First-principles data

Task: estimate the MACE-MPA-0 (machine-learned potential) result for trigonal Ga3P2As (No. 156).
Answer: min. optical phonon freq. at Γ (imag. as negative) 65.56 cm⁻¹